According to PBEsol+SOC, L12 Ag3In has a softest optical mode frequency at q = 0 (negative if unstable) of 97.61 cm⁻¹.

At the HSE06+D3(BJ) level, TaS2 (tantalum(IV) sulfide) (R-3m) (-1.6% biaxial strain parallel to (0001)) shows a softest optical mode frequency at q = 0 (negative if unstable) of 246.2 cm⁻¹.

According to EAM (force field), TaAu5 (C2/m) (pressurized to 6 GPa) (remark: doubtful: it relaxed to a cell whose proportions differ from the given one's by over 8%) has a softest optical mode frequency at q = 0 (negative if unstable) of 30.17 cm⁻¹.

According to EAM (force field), Pt3Ag2Cu (P-3m1) has a softest optical mode frequency at q = 0 (negative if unstable) of 34.32 cm⁻¹.